Calculated properties

At the r2SCAN+rVV10 level, Ta(NMe2)5 adsorbed on bare TiN(111), ending in Ti (coverage 0.68 per nm², intact) (remark: the slab's magnetism is unchecked; the slab's magnetism is probably much exaggerated; at best metastable, as a reacted form is lower in r2SCAN+rVV10) shows a net charge of the adsorbed species by Bader partitioning of -0.34 e, a ΔWF on adsorption of -1.43 eV and an absolute Hirshfeld spin moment of the adsorbate of 0.73 μB.